Computed values

double perovskite Ca$_{2}$AlTaO$_{6}$, (10$\bar{1}$) slab, terminated by 2 O, with O beneath / r2SCAN / calculated surface band gap 3.85 eV
AgFe2Mo3O12 (P-1), (100) surface, ending in O over O and Ag / r2SCAN+U / calculated surface band gap 0.62 eV
AgBS2 (C2/c), (010) surface, ending in 2 S over Ag / r2SCAN+rVV10 / calculated surface band gap 1.66 eV
orthorhombic AgPS (Pnma), (100) slab, S-terminated, with Ag beneath / r2SCAN / calculated surface band gap 0.22 eV
tetragonal MnSb$_{2}$O$_{4}$ (P4$_{2}$/mbc), (110) slab, O-terminated, with Sb and O beneath / r2SCAN+U / calculated surface band gap 1.45 eV
tetragonal AgCd$_{2}$GaTe$_{4}$ (I$\bar{4}$2m), (101) slab, terminated by half a layer of Ag, with Te beneath / r2SCAN+rVV10 / calculated surface band gap 0.96 eV
U(P2S6)2 (I41/a), (110) surface, ending in half a plane of S over half a plane of S, S, P, P, S, S, S, U, S, S, S, P, P, S and 2 S / r2SCAN+rVV10 / calculated surface band gap 0.83 eV
monoclinic AgSnO(AsO4) (C2/c), (100) facet, outermost layer O, subsurface O and AgSnOAs / r2SCAN / calculated surface band gap 1.08 eV
monoclinic HfVO$_{4}$ (C2/m), (010) slab, HfVO$_{4}$-terminated, with HfVO$_{4}$ beneath / r2SCAN+U / calculated surface band gap 1.15 eV
delafossite cuprous aluminate (R$\bar{3}$m), (01$\bar{1}$8) slab, O-terminated, with CuAl beneath / r2SCAN / calculated surface band gap 0.96 eV
monoclinic Sr$_{2}$PtIrO$_{6}$ (C2/m), (100) slab, Sr-terminated, with O beneath / r2SCAN (remark: The ionisation energy lies outside the usual range, so it may be wrong) / calculated surface band gap 0.31 eV
orthorhombic YCuS$_{2}$ (P2$_{1}$2$_{1}$2$_{1}$), (010) slab, S-terminated, with S beneath / r2SCAN / calculated surface band gap 1.34 eV